DFT results

[revTPSS] Cl₄Ti (space group P2₁/c) (remark: it relaxed far from the starting structure): unit-cell edge length a = 11.778 Å, cell parameter along the b axis = 7.717 Å, lattice parameter c = 11.782 Å, angle β between lattice vectors a and c = 102.45 °